Computed values

| Compound | Space group | Theory | Bulk modulus K [GPa] |
|---|---|---|---|
| tetragonal Ca₂RhRu₃Si₄ | P-4m2, No. 115 | r2SCAN | 127 |
| cubic Ag₃Se₄Ti | P-43m, No. 215 | r2SCAN+rVV10 | 24 |
| monoclinic NSe₂Ti₆ | C2/m, No. 12 | r2SCAN | 153 |
| LaCu5Al7 | Imm2 | r2SCAN | 112 |